DFT results

ZrTa2N (space group P4/nmm); LDA; density of states within about 0.2 eV of the Fermi energy: 0.656 states/eV per atom
monoclinic Ga2ScAsS3 (space group #8); LDA; conduction-band effective mass: 0.37 m0
trigonal ordered HgSe0.125Te0.875 (space group #156); r2SCAN (remark: without LO-TO splitting); top zone-centre optical mode: 158 cm⁻¹
Pb4HgS3Se2 (space group I4mm); PBEsol; E_f: -0.4 eV/atom
monoclinic Cs3LaIn2S6 (space group #8); PBEsol; theoretical lowest direct bandgap: 2.041 eV
orthorhombic Li3Cl2At (space group #44); rev-vdW-DF2; atomic volume: 25 Å³/atom
LaRh3B (space group Pm-3m); PET-OMAD-S (machine-learned potential); E_f: -0.6 eV/atom
tetragonal RhAlCu4 (space group #123); HSE06; atomic volume: 13 Å³/atom
monoclinic V3Zn6Al2Ga (space group #12); PET-OMat-S (machine-learned potential); isotropic aggregate VS: 3.293 km/s; ΘD (elastic): 449.6 K
trigonal Al3PAsSb (space group #156), (11-20) plane strained biaxially by +1.6%; AM05; theoretical band-gap energy: 0.4 eV
Pb2Zn2S3Se (space group R-3m); LDA; density of states within about 0.2 eV of the Fermi energy: 0.068 states/eV per atom
tetragonal LiAu (space group #129), 4/4 superlattice; r2SCAN; atomic volume: 18 Å³/atom
ZrTa2CN2 (space group I4mm); r²SCAN+SOC; density of states within about 0.2 eV of the Fermi energy: 0.282 states/eV per atom
monoclinic Cu2In2SO3 (space group #8); PBEsol (remark: doubtful: the cells may differ in a second way, such as a distortion that only some of them made, so their differences needn't come from the stated change); E_f: -0.9 eV/atom
orthorhombic Na2TiO3 (space group #44); r2SCAN (remark: doubtful); conduction-band effective mass: 4.08 m0
rhombohedral CaLa2Ir (space group #166); HSE06 (remark: without LO-TO splitting); top zone-centre optical mode: 137 cm⁻¹